compound & space group & method & result \\
\hline
SrPd2Sn3 & C2/m & DFT-r2SCAN & states at the Fermi level per eV per atom of its element (Sr 4d) 0.30; states at the Fermi level per eV per atom of its element (Pd 4d) 0.18; states at the Fermi level per eV per atom of its element (Sn 5s) 0.068; states at the Fermi level per eV per atom of its element (Sn 5p) 0.32 \\
orthorhombic Lu6 Ni2 Sn1 & Immm, No. 71 & DFT-r2SCAN & states at the Fermi level per eV per atom of its element (Lu 5d) 0.69; states at the Fermi level per eV per atom of its element (Lu 4f) 0.002; states at the Fermi level per eV per atom of its element (Ni 3d) 0.27; states at the Fermi level per eV per atom of its element (Sn 5s) 0.025; states at the Fermi level per eV per atom of its element (Sn 5p) 0.16 \\
hexagonal As3 S1 Zr5 & P63/mcm, No. 193 & DFT-r2SCAN & states at the Fermi level per eV per atom of its element (Zr 4d) 0.73; states at the Fermi level per eV per atom of its element (As 4s) 0.016; states at the Fermi level per eV per atom of its element (As 4p) 0.11; states at the Fermi level per eV per atom of its element (S 3p) 0.073 \\
tetragonal Nb2 Ru1 V1 & P4/mmm, No. 123 & DFT-r2SCAN & states at the Fermi level per eV per atom of its element (Nb 4d) 0.34; states at the Fermi level per eV per atom of its element (V 3d) 0.90; states at the Fermi level per eV per atom of its element (Ru 4d) 0.39 \\
tetragonal Ca1 Ge1 Ni2 Si1 & I4mm, No. 107 & DFT-r2SCAN & states at the Fermi level per eV per atom of its element (Ca 3d) 0.35; states at the Fermi level per eV per atom of its element (Ni 3d) 0.68; states at the Fermi level per eV per atom of its element (Ge 4s) 0.038; states at the Fermi level per eV per atom of its element (Ge 4p) 0.41; states at the Fermi level per eV per atom of its element (Si 3p) 0.40 \\
orthorhombic Al3 Ca1 Ni2 & Cmcm, No. 63 & DFT-r2SCAN & states at the Fermi level per eV per atom of its element (Ca 3d) 0.45; states at the Fermi level per eV per atom of its element (Ni 3d) 0.41; states at the Fermi level per eV per atom of its element (Al 3p) 0.33 \\
CaZn10Al2 & Fmmm & DFT-r2SCAN & states at the Fermi level per eV per atom of its element (Ca 3d) 0.36; states at the Fermi level per eV per atom of its element (Zn 3d) 0.006; states at the Fermi level per eV per atom of its element (Al 3p) 0.23 \\
Mg2AuZn & Cmcm & DFT-r2SCAN & states at the Fermi level per eV per atom of its element (Au 5d) 0.036; states at the Fermi level per eV per atom of its element (Zn 3d) 0.006 \\
monoclinic Ca8 In1 Sn2 & C2/m, No. 12 & DFT-r2SCAN & states at the Fermi level per eV per atom of its element (Ca 3d) 0.41; states at the Fermi level per eV per atom of its element (In 5s) 0.020; states at the Fermi level per eV per atom of its element (In 5p) 0.23; states at the Fermi level per eV per atom of its element (Sn 5s) 0.014; states at the Fermi level per eV per atom of its element (Sn 5p) 0.10 \\
Ca2AgGa5 & Cmcm & DFT-r2SCAN & states at the Fermi level per eV per atom of its element (Ca 3d) 0.36; states at the Fermi level per eV per atom of its element (Ag 4d) 0.036; states at the Fermi level per eV per atom of its element (Ga 4s) 0.049; states at the Fermi level per eV per atom of its element (Ga 4p) 0.27 \\
orthorhombic Cu1 Nb3 Rh4 & Pmma, No. 51 & DFT-r2SCAN & states at the Fermi level per eV per atom of its element (Nb 4d) 0.80; states at the Fermi level per eV per atom of its element (Rh 4d) 0.46; states at the Fermi level per eV per atom of its element (Cu 3d) 0.15 \\
orthorhombic In1 Sc3 Zn1 & Cmcm, No. 63 & DFT-r2SCAN & states at the Fermi level per eV per atom of its element (Sc 3d) 0.71; states at the Fermi level per eV per atom of its element (Zn 3d) 0.008; states at the Fermi level per eV per atom of its element (In 5s) 0.006; states at the Fermi level per eV per atom of its element (In 5p) 0.088 \\